First-principles data

Compound; Symmetry; Case; Functional; Remark; Result; experiment
ZnSb2O6; No. 136; hole carriers; r²SCAN with spin–orbit coupling; -; "thermopower at 900 K for a doping level of 1e+18 cm⁻³ 833 μV/K; thermopower at 900 K for a doping level of 1e+19 cm⁻³ 635 μV/K; thermopower at 900 K for a doping level of 1e+20 cm⁻³ 437 μV/K; thermopower at 900 K for a doping level of 1e+21 cm⁻³ 238 μV/K"; -
CaCN2; No. 166; -; DFT (r2SCAN); -; enthalpy of formation -1.02 eV/atom; formation enthalpy -350.6 kJ/mol (F5_1, 298 K)
SrCaAl2Si2N6; No. 1; electron transport; HSE06 with spin–orbit coupling; -; "thermopower at 300 K for a doping level of 1e+18 cm⁻³ -596 μV/K; thermopower at 300 K for a doping level of 1e+19 cm⁻³ -398 μV/K; thermopower at 300 K for a doping level of 1e+20 cm⁻³ -205 μV/K; thermopower at 300 K for a doping level of 1e+21 cm⁻³ -62 μV/K"; -
IrAsP; P21/c; electrons; r²SCAN with spin–orbit coupling; The undoped crystal's own electrons and holes change the coefficient by 10 μV/K or more up to 10¹⁸ per cm³ at 900 K, and the second set's often at heavier doping and lower temperature too. Those values hang on the gap, and on giving electrons and holes the same relaxation time. r2SCAN usually makes a gap too narrow. HSE06 gives these bands a gap of 1.30 eV; "thermopower at 600 K for a doping level of 1e+18 cm⁻³ -606 μV/K; thermopower at 600 K for a doping level of 1e+19 cm⁻³ -410 μV/K; thermopower at 600 K for a doping level of 1e+20 cm⁻³ -223 μV/K; thermopower at 600 K for a doping level of 1e+21 cm⁻³ -107 μV/K"; -
Ba3Al3P5; No. 167; hole carriers; hybrid DFT (HSE06); -; "thermopower at 600 K for a doping level of 1e+18 cm⁻³ 655 μV/K; thermopower at 600 K for a doping level of 1e+19 cm⁻³ 457 μV/K; thermopower at 600 K for a doping level of 1e+20 cm⁻³ 258 μV/K; thermopower at 600 K for a doping level of 1e+21 cm⁻³ 55 μV/K"; -
In5S5Br; Pmn21; electrons; HSE06 with spin–orbit coupling; -; "thermopower at 300 K for a doping level of 1e+18 cm⁻³ -515 μV/K; thermopower at 300 K for a doping level of 1e+19 cm⁻³ -320 μV/K; thermopower at 300 K for a doping level of 1e+20 cm⁻³ -142 μV/K; thermopower at 300 K for a doping level of 1e+21 cm⁻³ -17 μV/K"; -
Tb3WB7; No. 63; hole carriers; r²SCAN with spin–orbit coupling; The undoped crystal's own electrons and holes change the coefficient by 10 μV/K or more up to 10²¹ per cm³ at 300 K, up to 10²¹ at 600 K and up to 10²¹ at 900 K, and the second set's often at heavier doping and lower temperature too. Those values, of which some even have their sign reversed, hang on the overlap, and on giving electrons and holes the same relaxation time. r2SCAN can close a real gap. In the DFT code and without spin-orbit coupling, HSE06 gives these bands no gap; "thermopower at 300 K for a doping level of 1e+18 cm⁻³ -14 μV/K; thermopower at 300 K for a doping level of 1e+19 cm⁻³ -13 μV/K; thermopower at 300 K for a doping level of 1e+20 cm⁻³ -5 μV/K; thermopower at 300 K for a doping level of 1e+21 cm⁻³ 54 μV/K"; -
CsKYb2P2; No. 99; at 300 K; r²SCAN+rVV10; -; "lattice thermal conductivity κ_L in the a direction 1.2 W m-1 K-1; b-axis lattice thermal conductivity 1.2 W m-1 K-1; lattice thermal conductivity along the c axis 0.50 W m-1 K-1"; -
Sr5Bi2OS; No. 123; -; r²SCAN with spin–orbit coupling; The undoped crystal's own electrons and holes change the coefficient by 10 μV/K or more up to 10¹⁸ per cm³ at 900 K, and the second set's often at heavier doping and lower temperature too. Those values hang on the gap, and on giving electrons and holes the same relaxation time. r2SCAN usually makes a gap too narrow. HSE06 gives these bands a gap of 0.90 eV; "intrinsic σ/τ along the a axis at 600 K 0.0041 ×10¹⁸ per Ω m s; intrinsic σ/τ along the a axis at 900 K 0.074 ×10¹⁸ per Ω m s; intrinsic electrical conductivity in the c direction divided by the relaxation time at 600 K 0.00060 ×10¹⁸ per Ω m s; intrinsic electrical conductivity in the c direction divided by the relaxation time at 900 K 0.013 ×10¹⁸ per Ω m s"; -
NiInCr4Se8; No. 216; at 300 K; DFT (r2SCAN); -; "frequency at 50% cumulative lattice thermal conductivity 44 cm-1; frequency at 90% cumulative lattice thermal conductivity 110 cm-1"; -
Cs2AgSbCl6 double perovskite; Fm-3m; electrons; r²SCAN with spin–orbit coupling; -; "largest ratio of power factor to scattering time at 300 K 10 ×10¹⁰ W/(m K² s); largest ratio of power factor to scattering time at 600 K 27 ×10¹⁰ W/(m K² s); largest ratio of power factor to scattering time at 900 K 45 ×10¹⁰ W/(m K² s)"; -
YF3; No. 176; at 600 K; DFT (r2SCAN); -; "cubic anharmonic force as a percentage of the harmonic force at classical thermal displacements 22; percentage contribution of four-phonon processes to the scattering of heat-carrying phonons 8; percentage of κ_lat carried by phonon coherences 12"; -